compound	case	theory	remark	lower bound on log10 of the ratio of uptake rates, Ru(0001) to TiO2, at 150 °C	upper estimate of log10 of the uptake rate on Ru(0001) relative to TiO2 at 150 °C
pristine Ru(0001) compared to a-TiO2 with a surface OH density of 4.1 per nm²	initial uptake of bis(ethylcyclopentadienyl)ruthenium with no inhibitor, precursor pressure of 10 Pa	transition-state theory on optB88-vdW//r2SCAN+rVV10 (no better than guessing on published processes)	r2SCAN+rVV10 missed its lab check on sticking probabilities; first steps on ideal surfaces, not a film's selectivity; one patch of a glass that a learned potential made; the limits are for a further step that takes 1 s or no time; this approach missed its lab check on selectivity; uptake on Ru(0001) may be too high	0.0	11.5